Simulation summary

| Crystal | System | Theory | Remark | Result |
|---|---|---|---|---|
| Sb_Co defect 3.0 Å beneath the Co/Si-terminated (100) surface of CoSi | - | BEEF-vdW on rescaled rev-vdW-DF2 geometries | the same calculation in rev-vdW-DF2 missed its lab check on pure metals; the clean slab may be magnetic; run without spin, though it may be magnetic; metastable, as a structure with a displaced host atom lies over 1 eV lower | E_sub (Sb from SbH3(g) − 3/2 H2(g), Co to FM bulk Co) 3.34 eV |
| F in place of one Ru atom 4.2 Å below the Ru(0001) surface | - | r2SCAN+rVV10 on rescaled rev-vdW-DF2 geometries | the same calculation in rev-vdW-DF2 missed its lab check on pure metals | substitutional formation energy E_f (μ_F from gaseous HF minus 1/2 H2, μ_Ru from bulk solid Ru) 4.31 eV |
| W_Si in the surface plane of C54-TiSi2(111) (Si termination) | axis convention a < b < c | r2SCAN+rVV10 on rescaled rev-vdW-DF2 geometries | the same calculation in rev-vdW-DF2 missed its lab check on pure metals; the clean surface is partly reconstructed | W-for-Si substitution energy vs. solid tungsten and silicon 2.76 eV; energy of segregation from the corresponding site 4.4 Å deep to this site (negative if favorable) 0.74 eV |
| single Ge-for-Mo substitution 1.7 Å deep in the Si-terminated (10-11) slab of hexagonal MoSi2 | Ge moves off-site on relaxation | RPBE on rescaled rev-vdW-DF2 geometries | the same calculation in rev-vdW-DF2 missed its lab check on pure metals | Ge-for-Mo substitution energy vs. solid germanium and molybdenum 1.85 eV; energy of segregation from the corresponding site 4.6 Å deep to this site (negative if favorable) -2.72 eV |
| substitutional W atom in the top layer of Pd(111) | - | BEEF-vdW on rescaled rev-vdW-DF2 geometries | the same calculation in rev-vdW-DF2 missed its lab check on pure metals | W-for-Pd substitution energy vs. solid tungsten and palladium -0.23 eV; energy of segregation from the corresponding site 4.5 Å deep to this site (negative if favorable) 0.92 eV |
| single boron atom substituted into the molybdenum lattice 1.4 Å beneath the (100) face | - | BEEF-vdW on rescaled rev-vdW-DF2 geometries | the same calculation in rev-vdW-DF2 missed its lab check on pure metals; a whole plane shifted sideways, so it may depend on the slab's size | formation energy of substitutional B at the Mo site relative to BH3(g) − 3/2 H2(g) and Mo(s) -0.27 eV; energy of segregation from the corresponding site 4.6 Å deep to this site (negative if favorable) -1.72 eV |
| Sb in place of one W atom 5.1 Å below the Si-terminated tetragonal WSi2(112) surface | - | rev-vdW-DF2 | this method missed its lab check on pure metals | formation energy of substitutional Sb at the W site relative to SbH3(g) − 3/2 H2(g) and W(s) 3.58 eV |
| Pt in place of one Co atom 1.9 Å below the ferromagnetic Co(0001) surface | - | r2SCAN+rVV10 on rescaled rev-vdW-DF2 geometries | the same calculation in rev-vdW-DF2 missed its lab check on pure metals | ΔE for host + Pt(s) → host with Pt replacing one Co + Co(s, ferromagnetic) -0.05 eV; energy of segregation from the corresponding site 4.0 Å deep to this site (negative if favorable) 0.15 eV |